DFT results

Within rVV10, a neutral As-on-Te antisite (2-fold site) in As2Te5 in C2/m (35-atom cell, Te-rich) is found to have a formation energy E_f of 0.19 eV.
ordered In0.6Ga0.4As0.2Sb0.8 (100) in No. 44 (thickness t = 6.7 Å) was studied in r2SCAN, where its EA equals 4.47 eV.
Within r2SCAN, Cu2Rh4B3 in No. 38 is found to have a unit-cell parameter a of 2.783 Å, a unit cell dimension b of 2.820 Å and a unit-cell edge length c of 25.15 Å.
A neutral calcium antisite on the antimony site (Ca_{Sb}) (site 2 of 4) in CaSb2S4 in No. 1 (supercell size: 28 atoms, reference: pure elements) was studied in PBEsol (remark: doubtful), where its formation energy E_f equals -3.31 eV.
Carbon incorporated on the nitrogen sublattice (C_{N}) in Ni2W3N in No. 213 (1 out of 4) was studied in PBEsol+DMFT, where its highest long-lived on-site d-electron moment in the paramagnetic (PM) phase equals 0.088 Bohr magnetons and its largest instantaneous d-shell moment m_inst equals 1.063 Bohr magnetons.
Indium incorporated on the cadmium sublattice (In_{Cd}) (site 2 of 5) in ZnCd5S3Te3 in No. 8 (1 out of 15) was studied in LDA (remark: doubtful), where its substitution energy equals 0.66 eV.
Sn2CoCu4S7 in No. 5 was studied in r²SCANh (remark: not the ground state), where its magnetic moment per atom equals 0.21 Bohr magnetons per atom.
A neutral vacancy on the nitrogen sublattice (V_{N}) (next to 3 Mg, 2 Ta and 1 Ti) in TiTa3Mg4N8 in No. 166 (supercell size: 32 atoms, reference: pure elements) was studied in PET-MAD-S 1.6 (machine-learned potential), where its formation energy E_f equals 3.74 eV.
PdTa4 (010) in No. 69 (thickness t = 9.0 Å) was studied in r²SCAN+rVV10, where its WF equals 4.77 eV.
Ba2VO4 in I4/mmm was studied in SevenNet-l3i5 (machine-learned potential), where its second-order elastic constant C44 equals 32.69 GPa, its Poisson's ratio (Voigt–Reuss–Hill average) equals 0.282, its longitudinal sound speed in the polycrystalline material equals 4.718 km s⁻¹, its polycrystalline shear wave velocity equals 2.598 km s⁻¹ and its elastic Debye temperature θD equals 343.0 K.
Within GFN1-xTB (tight binding), W substituting for Nb (site 3 of 3) in 4H-NbSe2 in P-6m2 (1 in 12) is found to have a near-Fermi-level density of states (DOS, window half-width ≈ 0.4 eV) of 1.026 states/eV per atom.
Within SG4, BaInP in Pnma is found to have a near-Fermi-level density of states (DOS, window half-width ≈ 0.4 eV) of 0.227 states/eV per atom.